DFT results

We ran r²SCAN+rVV10 on the reaction Si-N + H2O → Si-OH + H-N of one molecule with one Si-N bond in hydrogenated amorphous silicon carbonitride (SiCN:H) with 39% H (modelled as Si36N22C28H54) (at one 1.77 Å bond picked for a low transition state, with the attacked Si bonded to 2 N and 2 C, and the leaving N to 1 H and 2 Si at angles of 116° and 118° to the bond, before the molecule comes) (remark: the glass is a bond-switching model) and found that its Bader charge on Si at the site of attack is 2.87 e and its Bader charge on the leaving N atom is -1.93 e.